Simulation summary

compound	symmetry	system	method	remark	result
CaAuF₅	P1̄, triclinic	(001)-plane biaxial strain: +1%, cell clamped out of plane	r²SCAN	-	average nearest-neighbor distance 1.996 Å; shortest F–neighbor distance in the first coordination shell 1.925 Å; d_max from F to its first coordination shell 2.166 Å
GaAlSe₃	Cc, monoclinic	constrained to the GaAlS₃ lattice	r²SCAN	-	average nearest-neighbor distance 2.326 Å; avg. 1NN shell distance (Se site) 2.366 Å
LaAlO₃	Imma, orthorhombic	constrained to the YAlO₃ lattice	r²SCAN	-	average nearest-neighbor distance 1.988 Å; average distance from the La site to its 5 nearest neighbors 2.570 Å
WP2	Immm	on the lattice of TaP2	r²SCAN	-	average nearest-neighbor distance 2.463 Å; average distance from the W site to its 8 nearest neighbors 2.584 Å
SrTi₂Ir₃	P4/mmm, tetragonal	constrained to the LaTi₂Ir₃ lattice	r²SCAN	-	average nearest-neighbor distance 2.681 Å; average distance from the Sr site to its 12 nearest neighbors 3.195 Å
RbKZnSn	P2₁/m, monoclinic	(001)-plane biaxial strain: +3.6%, cell clamped out of plane	HSE06	-	average nearest-neighbor distance 3.238 Å; shortest Rb–neighbor distance in the first coordination shell 3.882 Å; d_max from Rb to its first coordination shell 4.758 Å
V5Pd	P4/mmm	on the lattice of Ti5Pd	GGA-PBEsol	-	average nearest-neighbor distance 2.747 Å; average distance from the V site to its 12 nearest neighbors 2.819 Å
Ge₂N₂O	Imm2, orthorhombic	(001)-plane biaxial strain: +1.6%, cell clamped out of plane	r²SCAN	-	average nearest-neighbor distance 1.797 Å; shortest Ge–neighbor distance in the first coordination shell 1.766 Å; d_max from Ge to its first coordination shell 1.852 Å
SrOF	C2/m, monoclinic	constrained to the CaOF lattice	r²SCAN	-	average nearest-neighbor distance 2.048 Å; average distance from the Sr site to its 8 nearest neighbors 2.384 Å
TiPd₂O₆	P3̄1m, trigonal	constrained to the ZrPd₂O₆ lattice	r²SCAN	-	average nearest-neighbor distance 2.032 Å; average distance from the Ti site to its 6 nearest neighbors 2.047 Å
KRb₃Cl₄F₄	Amm2, orthorhombic	shear strain of +3.6% between the [001] and [100] directions	HSE06	-	average nearest-neighbor distance 2.420 Å; shortest Cl–neighbor distance in the first coordination shell 2.037 Å; d_max from Cl to its first coordination shell 2.505 Å
La₂AsTe	P4/mmm, tetragonal	constrained to the La₂AsSe lattice	r²SCAN	-	average nearest-neighbor distance 3.069 Å; average distance from the Te site to its 6 nearest neighbors 3.074 Å
Ca2Ta2O7	C2/m	-	r²SCAN	doubtful: two programs disagree under PBEsol	average nearest-neighbor distance 1.941 Å; lattice parameter b 9.698 Å
CuAlS₂	P6₃/mmc, hexagonal	uniaxial ε_[112̄0] = +2.4%, ε⊥ = 0	r²SCAN	-	average nearest-neighbor distance 2.206 Å; shortest S–neighbor distance in the first coordination shell 2.138 Å; d_max from S to its first coordination shell 2.138 Å
ZrTiHfN3	Imm2	on the lattice of ZrTiNbN3	GGA-PBEsol	-	average nearest-neighbor distance 2.162 Å; average distance from the Hf site to its 6 nearest neighbors 2.194 Å
ScInBiO₂	I4mm, tetragonal	(001)-plane biaxial strain: +2.4%, cell clamped out of plane	r²SCAN	-	average nearest-neighbor distance 2.369 Å; shortest Bi–neighbor distance in the first coordination shell 3.389 Å; d_max from Bi to its first coordination shell 3.839 Å